Crystal & Symmetry & System & Theory & Remark & Result \\
\hline
monoclinic Zn$_2$SSe & Cm, monoclinic & -1% uniaxial strain along [100] & MACE-MPA-0 (machine-learned potential) & - & elastic strain energy 0.572 meV/atom; uniaxial normal stress (compression negative) -0.828 GPa \\
triclinic C$_{22}$H$_{10}$Cl$_4$N$_2$ & P-1, triclinic & at 1 GPa & r2SCAN+rVV10 & doubtful & hole effective mass (harmonic mean over directions) 1.953 mₑ \\
Ba2Pd6SiAs & R-3m & - & r2SCAN meta-GGA & - & volume 21.3 Å³/atom \\
tetragonal Ti$_2$NbCu$_6$Al$_3$ & P4/mmm, tetragonal & -1.5% biaxial strain in the (001) plane & r2SCAN meta-GGA & doubtful & volume 13.5 Å³/atom \\
rhombohedral SrTiO$_3$ & R3m, rhombohedral & - & DFT-LDA & doubtful & energy difference ΔE with respect to the P4mm phase -0.110 meV/atom \\
monoclinic Zr$_4$Ni$_4$Si$_3$Ge & Pm, monoclinic & - & HSE06 hybrid DFT & - & volume 15.0 Å³/atom \\
trigonal Ga$_7$AlSe$_5$S$_3$ & P3m1, trigonal & +1.5% biaxial strain in the (0001) plane & rev-vdW-DF2 & - & volume 24.2 Å³/atom \\
hexagonal YTi$_3$N$_4$ & P6$_3$/mmc, hexagonal & - & r2SCAN meta-GGA & - & electronic density of states near the Fermi level (within about 0.4 eV) 0.369 states/eV per atom; G$_{VRH}$ 173.6 GPa; E$_{VRH}$ 424.2 GPa; c$_{11}$ 471.3 GPa; c$_{12}$ 130.1 GPa; c$_{13}$ 147.3 GPa \\